hexagonal Gd2O2S | r2SCAN | Gd-projected ⟨ω_ph⟩: 137 cm-1 | O-projected ⟨ω_ph⟩: 398 cm-1 | S-projected ⟨ω_ph⟩: 236 cm-1
Ge7Si25 [P1] | r2SCAN (remark: signs depend on the cell's orientation) | piezoelectric matrix element e21 (stress-charge form): 0.00 C/m² | piezoelectric matrix element e22 (stress-charge form): 0.00 C/m² | piezoelectric matrix element e23 (stress-charge form): 0.00 C/m² | piezoelectric matrix element e24 (stress-charge form): 0.00 C/m² | piezoelectric matrix element e25 (stress-charge form): 0.00 C/m² | piezoelectric matrix element e26 (stress-charge form): 0.00 C/m²
CaAg2SnSe4 [I222] | r2SCAN+rVV10 and r2SCAN | mean optical dielectric constant: 7.57
MnFe2Sb2(PO4)6 [R-3] | r2SCAN+U | single-axis rms displacement u_rms (Mn, 298 K): 0.113 Å | single-axis rms displacement u_rms (Fe, 298 K): 0.073 Å | single-axis rms displacement u_rms (Sb, 298 K): 0.064 Å | single-axis rms displacement u_rms (P, 298 K): 0.069 Å | single-axis rms displacement u_rms (O, 298 K): 0.109 Å
AlAsTe [Pca21], 300 K | r2SCAN | intragrain lattice thermal conductivity along a for a grain size of 100 nm: 3.8 W m⁻¹ K⁻¹ | b-axis κ_ph within one 100 nm crystallite: 3.0 W m⁻¹ K⁻¹ | c-axis lattice thermal conductivity of a single 100 nm grain: 4.1 W m⁻¹ K⁻¹
ZnGaAlO4 [Imma] | r2SCAN | optical permittivity ε_opt: 3.53 | ionic dielectric constant: 6.06 | RI: 1.88 | optical anisotropy Δn: 0.033 | reflectance R (hν < E_g): 0.093 | electronic dipole polarizability: 7.54 Å³ per formula unit
LaCo2AsN [Cmcm] | r2SCAN (remark: In frozen waves, with the same functional and other k-points, the mode nearest to the one at 474 cm⁻¹ lies at 494, so that frequency is doubtful) | bulk modulus B: 138 GPa
mullite-type GdMn2O5 | r2SCAN+U | single-axis rms displacement u_rms (Gd, 0 K): 0.030 Å | single-axis rms displacement u_rms (Mn, 0 K): 0.035 Å | single-axis rms displacement u_rms (O, 0 K): 0.052 Å